formula & symmetry & system & functional & remark & result \\
\hline
gas-phase reaction HfCpCl3 + Si(OH)(OSiH3)3 → Hf(OSi(OSiH3)3)CpCl2 + HCl & - & second reactant: a molecular model of a lone silanol; surface modeled: silica & ωB97M-V//ωB97X-D3(BJ) & - & κ$_{Eckart}$ (highest TS, 100 °C) 1; κ$_{Eckart}$ (highest TS, 200 °C) 1; κ$_{Eckart}$ (highest TS, 300 °C) 1; κ$_{Eckart}$ (highest TS, 400 °C) 1 \\
aqueous conversion of [Hf(C2H3O2)(OH)4(H2O)]⁻ (octahedral, singlet, ligand bound by 1 carboxyl O) to [Hf(C2H3O2)(OH)4]⁻ (octahedral, singlet, ligand bound by 2 carboxyl O) & - & balanced by liquid water; ligand, in any protonation state: acetate & ωB97M-V/SMD//B3LYP-D4 with no outer waters & not checked against measurements & standard free energy change ΔG° at 25 °C -0.5 kJ/mol \\
the reaction Mo(C2H5)F3* → Mo(C2H5)F2* + F* on Mo(110) & - & - & optB88-vdW//rev-vdW-DF2 & this method puts whole depositions too far uphill & ΔE of reaction with adsorbates at infinite separation -0.04 eV \\
Si0.5Ge0.5(100), with OH on each dimer's Si and H on its Ge, on alternate sides of the row & - & reaction OH* + aniline → NHPh* + H2O, 1.22 nm² cell, gas at 10 Pa & transition-state theory on rev-vdW-DF2//r2SCAN+rVV10 & this method missed its lab check on sticking probabilities; one random arrangement of the alloy; with estimated vibrations & E$_{a}$(from adsorbed state, 250 °C) in the Arrhenius rate law 1.43 eV; common logarithm of the forward reaction rate coefficient (per second, from the adsorbed state) at 250 °C -1.8; log10 of the backward rate constant (s⁻¹) at 250 °C 1.2; base-10 logarithm of the reactive sticking coefficient, 250 °C -13.5 \\
α-cristobalite SiO$_{2}$(101) with a single-silanol density of 4.9 nm⁻² & - & band of the bend of OH bonded to Si (mixed with the motion of the slab's own bonds; the lower in wavenumber of 2 such; one mode per cell) at the reacting site before the step O-SiH2I* + H2O → O-SiH2(OH)* + HI (earlier: SiH2I2 binds at O-H and loses I as HI), 1.6 nm² cell & rev-vdW-DF2 & such values missed their lab check in r2SCAN+rVV10; less sure, as it couples to atoms that were held & harmonic vibrational wavenumber ν̃ 819 1/cm \\
Mo_Co substitutional defect at the Σ11 (113) symmetric [1$\bar{1}$0]-tilt grain boundary in fluorite CoSi$_{2}$ & - & substituting for Co 1.0 Å from the boundary plane, one solute atom per 0.94 nm² & DFT (r2SCAN) & not checked against measurements; the solute relaxes over 1 Å off that site & segregation energy from substitutional solution in the CoSi$_{2}$ bulk (negative when the solute is bound) -1.62 eV \\
Si(110), with one H on each top Si atom, after adsorbing 6.4 H per nm² & - & reaction H(g) → H(surface), 1.25 nm² cell & rev-vdW-DF2//r2SCAN+rVV10 & r2SCAN+rVV10 missed its lab check on metals; a rebuilt layer, which a real surface needn't reach & mean energy change of the reaction on going from zero to this coverage -2.36 eV \\
monoclinic HfO$_{2}$ & - & substitutional Mo impurity at the Hf site, charge 0, spin 1, about C1 symmetry, nucleus: Hf with 7 O at 2.05 to 2.25 Å, 3.42 Å from the atom with the most spin & r2SCAN on HSE06 geometries & hardly checked against measurements for such a metal; the isotropic part lacks core polarization & Hf-177 isotropic HFCC 7.16 MHz; ¹⁷⁷Hf anisotropic hyperfine parameter b (A∥ = a + 2b) 0.28 MHz \\
electron-impact fragmentation of Sn(NH$_{2}$)$_{3}$ gas into the positive ion Sn(NH$_{2}$)$_{2}$⁺ and the negative ion NH$_{2}$⁻ & - & - & B2GP-PLYP-D3(BJ)//ωB97X-D3(BJ) & not checked against measurements & thermochemical threshold E$_{th}$(0 K) 8.95 eV \\
NiAl & Pm$\bar{3}$m & S bound to the Ni vacancy, S next to 8 Al and 6 Ni, including the vacancy's formation, S taken from S2 gas, removed Ni referred to the pure element & r2SCAN+rVV10 on rescaled r2SCAN geometries & not checked against measurements & heat of solution without zero-point correction 1.86 eV; E$_{sol}$ incl. r2SCAN ZPE 1.86 eV \\
H$_{3}$O⁺-assisted hydrolysis of Ge(OH)F$_{2}$–OGe(OH)$_{3}$ (a cluster mimicking GeO$_{2}$) at the Ge–O bond in water & - & 3 further explicit waters, etchant at 1 mol/L, associative path & ωB97M-V/C-PCM//B3LYP-D4 & this method missed its lab check; probably too high, as the hydronium must stay beside the bond & Gibbs free energy of TS4 (Ge–O cleavage and H transfer) relative to the separated reactants at 25 °C 65.3 kJ/mol; G(product complex) − G(separated reactants) at 25 °C 51.4 kJ/mol \\
WC & P$\bar{6}$m2 & suspended (10$\bar{1}$0)-oriented film, 0.76 nm in thickness,, 6 atomic layers, unlike faces with the top one C-terminated, 300 K, current along [0001] & DFT (r2SCAN) & not checked against measurements; a lower magnetic state may have been missed; magnetic here, unlike the bulk, perhaps spuriously; functionals differ widely on its moments & ballistic conductance per unit width for a Fermi level shift of -0.2 eV 7.80 G₀/nm; ballistic conductance per unit width for a Fermi level shift of -0.1 eV 8.28 G₀/nm; ballistic conductance per unit width for a Fermi level shift of +0.1 eV 8.38 G₀/nm; ballistic conductance per unit width for a Fermi level shift of +0.2 eV 8.29 G₀/nm \\
rearranged form of bare C54-TiSi2(001), after adsorbing 15.3 H per nm² & - & removal of one surface atom as Ti(g), 1.57 nm² cell & rev-vdW-DF2//r2SCAN+rVV10 & not checked against measurements; a rebuilt layer, which a real surface needn't reach; an upper bound & lowest removal energy found among the sites, with any ligands supplied by the surface 7.32 eV \\
an isolated pair of neutral Al and I atoms & - & lowest electronic state found, classical scattering by the repulsive part of the potential, I striking Al at rest, by laboratory energy & scalar-relativistic r2SCAN & not checked against measurements & nuclear stopping power per unit atomic number density at 570 eV 693 eV Å²; nuclear stopping power per unit atomic number density at 1711 eV 1200 eV Å²; nuclear stopping power per unit atomic number density at 5703 eV 2030 eV Å²; nuclear stopping power per unit atomic number density at 17110 eV 2860 eV Å² \\
amorphous Al$_{2}$O$_{3}$ on an amorphous InGa$_{3}$Zn$_{2}$O$_{8}$ substrate & - & O atom (bonded to 1 H at 0.99 Å, 1 Ga at 1.96 Å, 1 Zn at 2.24 Å and 1 In at 2.47 Å; bonded to the added H; 4.0 Å into the amorphous InGa3Zn2O8 from the interface) at W on Ga's site with added H (charge +4; 2.8 Å into the amorphous InGa3Zn2O8 from the interface) in a stack & hybrid DFT (HSE06) & one small model of the interface; includes a wider rearrangement of the stack; a lower structure may be missing & IAO atomic charge of oxygen in the electronic ground state -0.85 e \\
S_Al defect 4.7 Å below the Al(111) surface & - & - & RPBE on rescaled rev-vdW-DF2 geometries & the same calculation in rev-vdW-DF2 missed its lab check on pure metals & formation energy of substitutional S on the Al site relative to H$_{2}$S(g) − H$_{2}$(g) and Al(s) 0.86 eV \\